{"formula": "Ca2RhGa6", "sg": "C2/m", "xc": "r2SCAN meta-GGA", "elastic constant (C11) [GPa]": 120, "elastic constant (C12) [GPa]": 31.1, "elastic constant (C13) [GPa]": 62.5, "elastic constant (C22) [GPa]": 143, "elastic constant (C23) [GPa]": 71.4, "elastic constant (C33) [GPa]": 114}
{"formula": "C₁₂H₂₄Cl₂CuN₄O₁₈Sr₂", "sg": "P-1, no. 2", "xc": "r2SCAN+rVV10", "other spins edge below the valence band top [eV]": 0.28, "other spins edge above the conduction band bottom [eV]": 0.57}
{"formula": "BiBa₃N", "sg": "Pm-3m, no. 221", "xc": "r2SCAN+rVV10", "energy above hull [meV/atom]": 62, "cohesive energy [eV/atom]": 3.83, "density [g/cm³]": 6.30, "formation energy with spin-orbit coupling [eV/atom]": -1.014}
{"formula": "Cu₂ScGe₂", "sg": "I4/mmm, no. 139", "xc": "r2SCAN meta-GGA", "states at the Fermi level per eV per atom of its element (Sc 3d)": 0.48, "states at the Fermi level per eV per atom of its element (Cu 3d)": 0.063, "states at the Fermi level per eV per atom of its element (Ge 4s)": 0.012, "states at the Fermi level per eV per atom of its element (Ge 4p)": 0.16}